Calculated properties

BiSbSiO6 [No. 149] by G0W0 with spin-orbit coupling → theoretical band gap 4.16 eV
KCaNi4P4 [No. 123] by r²SCAN → bulk modulus 61 GPa
ScAu2Al [Fm-3m] by LDA → bulk modulus 143 GPa
SnNb2O6 [No. 15] by HSE06 → theoretical band gap 2.45 eV; vs experiment: optical gap = 2.3 eV (powder, diffuse reflectance)
PdCu3Sb2 [No. 99] by r²SCAN → net moment 0.00 μB/atom
IrCu2Zn [No. 12], (10-1) face by r²SCAN → work function 4.99 eV
In31Bi29O [No. 8], (001) face by r²SCAN+rVV10 → surface energy 0.30 J/m2
CaBi2O5 [No. 61] by r²SCAN → volume 15.4 Å³/atom
Ni6Au11Ge7 [No. 4] by r²SCAN → volume 15.8 Å³/atom
hexagonal Ge2Sb2Te5 [No. 164] by r²SCAN+D4 (remark: without spin-orbit coupling) → theoretical band gap 0.00 eV; vs experiment: optical gap = 0.5 eV (hexagonal)
beta-SO3, ion: H, by: interstitial, directions: 3 by a search for hops corrected in HSE06 (with a learned potential, which alone relaxed some or all structures) (remark: here with no correction for the supercell's size) → migration barrier for interstitial H in all three directions, by HSE06 0.22 eV
ZnPt3O6 [No. 65] by HSE06 → theoretical least direct gap 1.28 eV, theoretical band gap with spin-orbit coupling 1.11 eV
La23GdO32Cl8 [P4mm] by r²SCAN → density 5.54 g/cm³, energy above competing phases 66 meV/atom, cohesive energy 6.61 eV/atom
PbTiO4 [No. 29], (100) face by HSE06, as a correction to r²SCAN+rVV10 → ionisation energy by HSE06 8.32 eV, electron affinity by HSE06 5.82 eV
Y16Pt7Ge8 [No. 6] by r²SCAN (remark: the magnetic order is undecided) → net moment 0.03 μB/atom
CeIr3B [No. 8] by r²SCAN → density 15.73 g/cm³, energy above competing phases 11 meV/atom, cohesive energy 7.03 eV/atom, states at Fermi level 0.69 per eV per atom